Simulation summary

| Formula | Space group | Functional | Result |
|---|---|---|---|
| SnBi | C2/m | r2SCAN+rVV10 | density of states at the Fermi energy including spin-orbit interaction 0.48 per eV per atom |
| Tl2TcOF5 | Fmm2 | r2SCAN+rVV10 | density of states at the Fermi energy including spin-orbit interaction 0.04 per eV per atom |
| Hf$_{4}$Fe$_{5}$Al | P4/mmm, #123 | r²SCAN | density of states at the Fermi energy including spin-orbit interaction 0.29 per eV per atom; cohesive energy with SOC 5.22 eV/atom |
| Hf2TiAlN | P4/mmm | r²SCAN | density of states at the Fermi energy including spin-orbit interaction 0.32 per eV per atom; cohesive energy with SOC 5.97 eV/atom |
| SrCu$_{4}$Au$_{8}$ | I4/mmm, #139 | r²SCAN | density of states at the Fermi energy including spin-orbit interaction 0.25 per eV per atom |
| Ca6IrAu2 | P21/c | r²SCAN | density of states at the Fermi energy including spin-orbit interaction 0.49 per eV per atom |
| Ti$_{2}$VIr$_{3}$ | Pmmm, #47 | r²SCAN | density of states at the Fermi energy including spin-orbit interaction 0.84 per eV per atom; cohesive energy with SOC 6.30 eV/atom |
| La$_{8}$IrCu$_{2}$ | C2/m, #12 | r²SCAN | density of states at the Fermi energy including spin-orbit interaction 0.80 per eV per atom; cohesive energy with SOC 4.30 eV/atom |
| Sn$_{6}$SbTe$_{3}$Se$_{2}$ | C2/m, #12 | r2SCAN+rVV10 | density of states at the Fermi energy including spin-orbit interaction 0.34 per eV per atom |
| BaAu3Al2 | Cmcm | r²SCAN | density of states at the Fermi energy including spin-orbit interaction 0.43 per eV per atom |
| UNpN$_{2}$ | R$\bar{3}$m, #166 | r²SCAN | density of states at the Fermi energy including spin-orbit interaction 0.82 per eV per atom |
| Y5Sb2 | C2/c | r2SCAN+rVV10 | density of states at the Fermi energy including spin-orbit interaction 0.51 per eV per atom |
| Fr$_{2}$NaHgF$_{6}$ | Fm$\bar{3}$m, #225 | r²SCAN | density of states at the Fermi energy including spin-orbit interaction 0.68 per eV per atom |
| La$_{2}$Sn$_{3}$Bi$_{3}$ | Pmmm, #47 | r2SCAN+rVV10 | density of states at the Fermi energy including spin-orbit interaction 0.74 per eV per atom |
| Hf$_{2}$ZrRh$_{3}$ | P$\bar{3}$m1, #164 | r²SCAN | density of states at the Fermi energy including spin-orbit interaction 0.76 per eV per atom; cohesive energy with SOC 6.43 eV/atom |
| Zr$_{3}$TlS | Cmcm, #63 | r²SCAN | density of states at the Fermi energy including spin-orbit interaction 0.67 per eV per atom |
| Pt5Ga2 | Pnma | r²SCAN | density of states at the Fermi energy including spin-orbit interaction 0.43 per eV per atom |
| Ba$_{2}$PtAgZn | P2$_{1}$/m, #11 | r²SCAN | density of states at the Fermi energy including spin-orbit interaction 0.64 per eV per atom |
| NiPt$_{3}$Ag$_{2}$ | P$\bar{3}$m1, #164 | r²SCAN | density of states at the Fermi energy including spin-orbit interaction 0.62 per eV per atom |
| Ca3IrZn2 | Pnma | r²SCAN | density of states at the Fermi energy including spin-orbit interaction 0.57 per eV per atom; cohesive energy with SOC 2.96 eV/atom |
| PtAgAu$_{2}$ | Cm, #8 | r²SCAN | density of states at the Fermi energy including spin-orbit interaction 0.38 per eV per atom |
| Y8SnGe3Te4 | R-3m | r2SCAN+rVV10 | density of states at the Fermi energy including spin-orbit interaction 0.13 per eV per atom |
| NpIrAl$_{4}$Si$_{2}$ | P4/mmm, #123 | r²SCAN | density of states at the Fermi energy including spin-orbit interaction 0.27 per eV per atom |
| MnPdPt$_{4}$As | P4/mmm, #123 | r²SCAN | density of states at the Fermi energy including spin-orbit interaction 0.34 per eV per atom |
| Li$_{2}$Ba$_{3}$PaO$_{6}$ | P$\bar{3}$m1, #164 | r²SCAN | density of states at the Fermi energy including spin-orbit interaction 0.13 per eV per atom |
| ThNi$_{2}$H$_{2}$ | P6/mmm, #191 | r²SCAN | density of states at the Fermi energy including spin-orbit interaction 0.46 per eV per atom |
| Ti4Pt2Cu3 | P-3m1 | r²SCAN | density of states at the Fermi energy including spin-orbit interaction 0.72 per eV per atom; cohesive energy with SOC 4.97 eV/atom |
| YBi$_{2}$O$_{4}$Se | P4/mmm, #123 | r²SCAN | density of states at the Fermi energy including spin-orbit interaction 0.23 per eV per atom |
| WCo2Rh | Amm2 | r²SCAN | density of states at the Fermi energy including spin-orbit interaction 0.52 per eV per atom; cohesive energy with SOC 5.53 eV/atom |
| GaSn$_{2}$Ge | I$\bar{4}$2d, #122 | r²SCAN | density of states at the Fermi energy including spin-orbit interaction 0.49 per eV per atom |
| ZrRhIrIn | F-43m | r²SCAN | density of states at the Fermi energy including spin-orbit interaction 0.69 per eV per atom |
| La$_{4}$SnPSe$_{2}$ | P2/m, #10 | r2SCAN+rVV10 | density of states at the Fermi energy including spin-orbit interaction 0.32 per eV per atom |